formula, symmetry, functional, result
Hg3MgSeTe3, No. 38, DFT-PBEsol, elastic-constant Debye temperature T_D 143.1 K
Ba2ErPO6, Fm-3m, DFT-r2SCAN, magnetization M 0.30 μ_B/atom
TaWAs2, Imm2, DFT-PBEsol, bulk modulus B_0 207 GPa
BiCa4NTe, No. 63, DFT-r2SCAN, atomic volume 26.5 A^3/atom